Computed values

TaHf4C5 [I4/m, #87] | DFT (PBEsol) | ΔEf: -0.99 eV/atom